r²SCAN run on NiPtZn₃Sn₂ in P6₃/mmc finished: cell volume per atom = 17.0 A^3/atom
r2SCAN+rVV10 run on Cs₂OsCl₄F₂ in I4/mmm finished: electron DOS effective mass = 22 m₀, effective density of states for electrons at room temperature = 2.6e+21 cm⁻³, energy distance to the next-lowest conduction band with the same spin orientation = 0.00 eV, effective hole mass = 2.5 m₀, valence-band density-of-states effective mass = 3.5 m₀, effective DOS Nv (T = 300 K) = 1.6e+20 cm⁻³
r2SCAN+rVV10 run on SmTbO₂Br₂ in P4mm finished: E(VB) − E(VB−1) = 0.03 eV
r²SCAN run on SrAu₃Ge₂ in C2/m finished: Sr 4d PDOS at EF (states/eV/Sr atom) = 0.34, Au 5d PDOS at EF (states/eV/Au atom) = 0.12, Ge 4s PDOS at EF (states/eV/Ge atom) = 0.039, Ge 4p PDOS at EF (states/eV/Ge atom) = 0.56
r2SCAN+rVV10 run on AgCrTe₂ in R3m finished: bulk modulus divided by modulus of rigidity = 2.92, longitudinal speed of sound = 3.59 km s⁻¹, transverse sound velocity = 1.74 km s⁻¹, Debye velocity = 1.96 km s⁻¹, Debye temperature = 197 K, minimum lattice thermal conductivity = 0.45 W/m-K
r²SCAN run on Rh₅IrIn₆ in P2/m finished: shortest Rh–In bond length = 2.77 Å, shortest Ir–In bond length = 2.78 Å
r2SCAN+U run on TiSn2V3(PO4)6 in P1 finished: depth of the opposite-spin VBM below the overall VBM = 1.39 eV, opposite-spin conduction band edge above the CBM = 0.99 eV
HSE06 run on CsNiScBr₆ in P312 finished: calculated energy band gap = 3.78 eV
r2SCAN+rVV10 run on La₂AuAs in Cmcm finished: ρλ figure of merit along the worst transport axis = 99.5 ×10⁻¹⁶ Ω m²
r²SCAN run on Sc₂CoZn in Cmcm finished: Sc 3d PDOS at EF (states/eV/Sc atom) = 0.55, Co 3d PDOS at EF (states/eV/Co atom) = 0.22, Zn 3d PDOS at EF (states/eV/Zn atom) = 0.014
r²SCAN run on Y₄UAs₅ in I4/m finished: net magnetization = 0.26 μ_B/atom
r²SCAN run on NaNd₂IrO₆ in P2₁/c finished: Curie–Weiss temperature excluding 4f moments = 5.6 K
r²SCAN run on Y₃Mg₂Pd₃In in Amm2 finished: mean Bader charge on yttrium atoms = 1.63 e, mean Bader charge on magnesium atoms = 1.36 e, mean Bader charge on palladium atoms = -2.37 e, mean Bader charge on indium atoms = -0.49 e
r²SCAN run on SrAu2Al2 in P4/nmm finished: 400–700 nm absorption cross section per volume of a sphere in water in the small-particle limit = 25 μm²/μm³, 700–1350 nm absorption cross section per volume of a sphere in water in the small-particle limit = 4.2 μm²/μm³
r2SCAN+U+rVV10 run on Cs₄CrCl₆ in P4/mnc finished: net magnetization = 0.36 μ_B/atom
r²SCAN run on Na₂RhH₅ in Pnma finished: cell volume per atom = 10.1 A^3/atom